Crystal	Symmetry	Case	Method	IP [eV]
MgCd3S2Se2	Cm	(010) surface, 4.2 Å film	GGA-PBEsol	6.03
(110) ScInN2 surface	P4/mmm	slab thickness = 6.9 Å	HSE06	4.19
ZrTiO4	P21/m	(010) surface, 5.8 Å film	GGA-PBEsol	7.53
WSSe	P-3m1	ultrathin sheet, 4-layer	PBE+D3(BJ)	4.44
(11-20) MgZnO2 surface	R-3m	slab thickness = 7.5 Å	r²SCAN	4.88
(11-20) PbCdSSe surface	R3m	slab thickness = 6.1 Å	HSE06@PBE	5.46
Zn2SSe	Pmc21	(010) surface, 13.4 Å film	PBE+D3(BJ)	5.64
(11-20) LiNbS3 surface	R3c	slab thickness = 12.6 Å	HSE06@PBE	6.63
MgSnBi2	R3m	(11-20) surface, 4.8 Å film	revPBE	4.44
(11-20) Ge5Si2C surface	P3m1	slab thickness = 9.4 Å	LDA	4.82
LiGaO2	Pna21	(100) surface, 10.8 Å film	GGA-PBEsol	5.73
Sn2SSe	-	sheet	LDA	4.44